Computed values

## Pb2CGe [R3m]
PW91 results
density of states at the Fermi level: 0.274 states/eV per atom
mean Fermi velocity: 7.648 10⁵ m/s

## 1T-platinum diselenide [P-3m1]
rev-vdW-DF2 results
density of states at the Fermi level: 0.271 states/eV per atom
mean Fermi velocity: 3.686 10⁵ m/s